Crystal  Functional  Shortest distance across [Å]  Interface dipole [eV]
PtSi(100) on a Na2PtO2(011) substrate  r2SCAN+rVV10  1.71  3.55
LaRu2(110) on a SiGe(110) substrate  r2SCAN+rVV10  2.35  -1.78